DFT results

crystal & space group & system & theory & remark & result \\
\hline
trigonal Mg₄Nb₂O₉ & P3̄c1 & substitutional Al on the Mg site (Al(Mg)), 4d position, fractional coordinates 1/3, 2/3, 0.31 & r²SCAN with HSE06 band edges & further charges may be stable & number of unpaired electrons in the +1 charge state 0.00; number of unpaired electrons in the 0 charge state 1 \\
monoclinic Ca₃Al₂As₄ & C2/c & As self-interstitial (Asᵢ) & r²SCAN with HSE06 band edges & - & number of unpaired electrons in the +1 charge state 0.00; number of unpaired electrons in the 0 charge state 1; number of unpaired electrons in the -1 charge state 0.00 \\
monoclinic Ho₂Si₄CN₆ & P2₁/c & missing Si atom (v(Si)), 4e site (0.18, 0.23, 0.66) & r²SCAN with HSE06 band edges & further charges may be stable & number of unpaired electrons in the +4 charge state 0.00; number of unpaired electrons in the +2 charge state 0.00; number of unpaired electrons in the -3 charge state 1; number of unpaired electrons in the -4 charge state 0.00 \\
monoclinic barium diazide & P2₁/m & substitutional Si on the N site (Si(N)), 2e site (0.35, 0.25, 0.89) & r²SCAN with HSE06 band edges & further charges may be stable & number of unpaired electrons in the +3 charge state 0.00; number of unpaired electrons in the +2 charge state 1; number of unpaired electrons in the 0 charge state 1; number of unpaired electrons in the -1 charge state 0.00 \\
beta-trisilicon tetranitride & P6₃/m & substitutional Ir on the Si site (Ir(Si)) & r²SCAN with HSE06 band edges & - & number of unpaired electrons in the +2 charge state 1; number of unpaired electrons in the +1 charge state 0.00; number of unpaired electrons in the 0 charge state 1; number of unpaired electrons in the -2 charge state 1; number of unpaired electrons in the -3 charge state 0.00 \\
CaGeSiO5 & C2/c & Al on Ge's site & r²SCAN with HSE06 band edges & further charges may be stable & number of unpaired electrons in the 0 charge state 1; number of unpaired electrons in the -1 charge state 0.00 \\
perovskite YGaO3 & Pnma & Zr on Y's site & r²SCAN with HSE06 band edges & further charges may be stable & number of unpaired electrons in the +1 charge state 0.00; number of unpaired electrons in the 0 charge state 1 \\
monoclinic silver tetrachloroaurate & C2/c & Ag on the Au site (Ag(Au)) & r²SCAN+rVV10 with HSE06 band edges & further charges may be stable & number of unpaired electrons in the 0 charge state 0.00; number of unpaired electrons in the -1 charge state 1 \\